Simulation summary

| compound | space group | functional | result |
|---|---|---|---|
| Ti8Ta2Nb | C2/m | DFT (r2SCAN) | Nb quadrupolar coupling magnitude 53.9 MHz; highest zero-field quadrupole resonance frequency of the Nb nuclei 8.32 MHz |
| YFeCoSi2 | I-4m2 | DFT (r2SCAN) | Co quadrupolar coupling magnitude 15.8 MHz; highest zero-field quadrupole resonance frequency of the Co nuclei 3.39 MHz; zz component of the Si electric-field-gradient tensor in its principal axis system 2.74 ×10²¹ V/m²; η of the EFG at Si 0.37 |